First-principles data

crystal, symmetry, functional, remark, minimum distance from Mn to any other atom [Å]
YMn2O4, C2/c, GGA-PBE, not the ground state, 1.966